DFT results

r²SCAN gives CaV2As2 (space group I4/mmm) an electronic density of states at the Fermi level N(E_F) of 0.54 per eV per atom.
r²SCAN predicts that Sr11Ca3 (space group Immm) has an electronic density of states at the Fermi level N(E_F) of 0.86 per eV per atom.
r²SCAN gives LaPdGeSi2 (space group I4mm) an electronic density of states at the Fermi level N(E_F) of 0.23 per eV per atom.
r²SCAN gives WRu3 (space group I4/mmm) an electronic density of states at the Fermi level N(E_F) of 0.80 per eV per atom.
r²SCAN predicts that Pd8Al2Sb (space group Imm2) has an electronic density of states at the Fermi level N(E_F) of 0.41 per eV per atom.
r²SCAN gives HoCoC (space group P42/mmc) an electronic density of states at the Fermi level N(E_F) of 0.25 per eV per atom.
r²SCAN gives NiCu3Zn4 (space group P4/mmm) an electronic density of states at the Fermi level N(E_F) of 0.30 per eV per atom.
r²SCAN predicts that Ba2ZnSi2 (space group C2/m) has an electronic density of states at the Fermi level N(E_F) of 0.53 per eV per atom.